Simulation summary

[PET-OMat-S (machine-learned potential)] orthorhombic Sc4BiTe2S (space group Pmmm): volume = 24.1 Å³/atom
[r²SCAN] In2AlSb3 (space group Cm), (010) surface, 5.8 Å film: density of states within about 0.2 eV of the Fermi level = 0.324 states/eV per atom
[HSE] dittmarite-type KH2NiPO5, (1 0 0) slab, d_slab = 5.5 Å: distance between the film's outermost nuclei = 4.719 Å, shortest distance between two atoms = 0.973 Å
[mBEEF] cobaltic chloride, neutral Co vacancy in a sheet, 32 atoms per supercell: electron affinity = 7.57 eV
[GGA-PBEsol] trigonal PdAuSb2 (space group P-3m1), (10-10) slab, d_slab = 7.4 Å: density of states within about 0.2 eV of the Fermi level = 0.552 states/eV per atom
[MACE-MPA-0 (machine-learned potential)] monoclinic Y4Co4Ga (space group C2/m), (0 1 0) slab, d_slab = 4.0 Å: surface energy = 1.09 J/m2
[rVV10] monoclinic HfSSe (space group C2/m), isolated sheet, number of layers: 2: computed smallest direct gap = 0.772 eV
[BEEF-vdW] tetragonal WIr5Al4 (space group P4/mmm), (1 1 0) slab, d_slab = 8.2 Å (remark: doubtful): density of states within about 0.2 eV of the Fermi level = 0.568 states/eV per atom